crystal, case, functional, remark, result
interstitial N in a TiN(001)/a-Ta2O5/TiN(001) stack with an excess of 5.2 O per nm², "interface #1, 0.8 Å from the electrode's outermost atomic layer, 8.6×10¹³/cm²", LAK, one site in one model, "number of electrons the electrode gains from the defect, from Bader analysis -0.89; Bader charge of the N atom -0.90 e"
substitutional Ti on the Zr site in the TiN(111)/orthorhombic Hf0.5Zr0.5O2/TiN(111) stack with 5.6 extra O atoms per nm², "3.0 Å from the electrode's outer plane at interface 2, at a site bonded to 6 O, 6.3×10¹³ per cm²", r2SCAN, one site in one model, "number of electrons the electrode gains from the defect, from Bader analysis -0.39; shortest bond length of the Ti atom, to O 1.900 Å; Bader charge of the Ti atom 1.99 e"
C on O's site in a stack of monoclinic HfO2(001) between TiN(111) electrodes, "1.4 Å from the terminating plane of the electrode at interface 1, local bonding 2 Hf + 1 Ti, density per area 6.3×10¹³ cm⁻²", PBEsol, one site in one model; the defect moves or rebonds away from this site, "number of electrons the electrode gains from the defect, from Bader analysis -0.67; Bader charge of the C atom -1.90 e"
Ge replacing Al in the Mo(110) / a-Al2O3 / Mo(110) stack with 6.2 O atoms per nm² in excess, "2.4 Å from the electrode's outer plane at interface 1, at a site bonded to 5 O, 8.9×10¹³ per cm²", HSE06, one site in one model, "number of electrons the electrode gains from the defect, from Bader analysis -0.23; Bader charge of the Ge atom 1.53 e"